CrPS4 in #12, sheet, 2 monolayers | r2SCAN+rVV10 | IP: 6.10 eV